| Formula | Case | Theory | Nearest surface Si distance from adsorbate Ni [angstrom] | Shortest bond from adsorbate Ni to surface Ni [angstrom] | Nearest surface Si distance from adsorbate C [angstrom] | Nearest surface Si distance from adsorbate O [angstrom] | Longest C-C bond length in the adsorbate [angstrom] | r_max(C–O), adsorbate-internal bonds [angstrom] |
|---|---|---|---|---|---|---|---|---|
| Ni(acac)2 adsorbed on Ni/Si-terminated NiSi(111) precovered with 3.9 I per nm² | 1.54 nm² cell, acac: acetylacetonate | rev-vdW-DF2 | 2.31 | 2.40 | 2.00 | 1.71 | 1.52 | 1.53 |